crystal, system, method, remark, result
interstitial O at the 180° domain wall on (010) in polar orthorhombic (Pca21) Hf0.5Zr0.5O2, "Pbca-like DW, reversed tetragonal mode, in-register polar layers, c-layered cations, q = -2, defect at nonpolar parent position (0.5, 0, 1), ADW = 53 Å² per defect", r2SCAN+rVV10, "not checked against measurements; the defect partly reverses its neighbours; the defect changes its form as the wall passes; a layer can be half reversed, so the wall's places are only nominal; the extra O can hold its layer partly reversed; uncorrected for its images' field, which can attract the wall", "defect–wall interaction energy, with attraction counted as positive 0.022 eV"
O vacancy at the 180° domain wall on (100) in polar orthorhombic (Pca2₁) ZrO2, "tetragonal order retained and polar layers in registry across the DW, defect charge 0, site (0.25, 0.75, 0.25) of the nonpolar reference cell, O site coordination 3, 1 defect/51 Å² of DW", HSE06 on r2SCAN+rVV10 geometries, not checked against measurements; the wall slides freely from some places; the fixed cell favours places midway through a step, "defect–wall interaction energy, with attraction counted as positive 0.128 eV"
Sc_Al–Sc_Al complex at the 180° (10-10) DW in wurtzite-phase AlN, "zigzag inversion domain boundary IDB*, charge state 0, defect at fractional coordinates (0.333, 0.667, 0) and (-0.333, 0.333, -0.5) of the non-polar parent cell, one defect per 93 Å² of wall", PBEsol on r2SCAN+rVV10 geometries, not checked against measurements, "defect–wall interaction energy, with attraction counted as positive 0.162 eV; absolute difference in defect energy between the two domains 0.001 eV"
Ta in place of Hf paired with N in place of O at the 180° domain wall on (010) in polar orthorhombic (Pca21) HfO2, "Pbca-like wall with tetragonal mode reversed and polar layers in registry, q = 0, defect pair at (0, 0, 0) and (0.25, -0.25, -0.25) in the nonpolar parent cell, 3-fold coordinated O site, one pair per 53 Å² of wall", LDA on r2SCAN+rVV10 geometries, not checked against measurements, "defect–wall interaction energy, with attraction counted as positive -0.003 eV; absolute difference in defect energy between the two domains 0.385 eV"
Y in place of Al at the 180° domain wall on (10-10) in wurtzite AlN, "the zigzag inversion boundary IDB*, at +2% biaxial strain across the polar axis, charge 0, one defect per 93 Å² of wall", r2SCAN on r2SCAN+rVV10 geometries, not checked against measurements, "defect–wall interaction energy, with attraction counted as positive 0.141 eV; absolute difference in defect energy between the two domains 0.000 eV"
Mg-for-Ga and O-for-N co-substitution pair at the (10-10) 180° domain wall of wurtzite-structure GaN, "zigzag inversion domain boundary IDB*, charge state 0, defect at fractional coordinates (0.333, 0.667, 0) and (-0.333, 0.333, 0) of the non-polar parent cell, one defect per 99 Å² of wall", LDA on r2SCAN+rVV10 geometries, not checked against measurements, "defect–wall interaction energy, with attraction counted as positive 0.305 eV; absolute difference in defect energy between the two domains 0.000 eV"
Yb_Li defect at the (11-20) 180° domain wall in R3c LiNbO3, "wall of Y type, charge +2, defect at (0.25, 0.25, 0.25) in the non-polar parent phase's rhombohedral cell, coverage of one defect per 82 Å² of wall", PBEsol on r2SCAN+rVV10 geometries, "not checked against measurements; uncorrected for its images' field, which can attract the wall", "defect–wall interaction energy, with attraction counted as positive 0.015 eV; absolute difference in defect energy between the two domains 0.001 eV"
W in place of Hf at the 180° domain wall on (010) in polar orthorhombic (Pca21) HfO2, "with the tetragonal pattern reversed and the polar layers in register, which is locally Pbca, charge +2, defect at (0, 0, 0) of the non-polar parent's cell, one defect per 106 Å² of wall", PBEsol on r2SCAN+rVV10 geometries, "not checked against measurements; uncorrected for its images' field, which can attract the wall", "defect–wall interaction energy, with attraction counted as positive -0.008 eV; absolute difference in defect energy between the two domains 0.000 eV"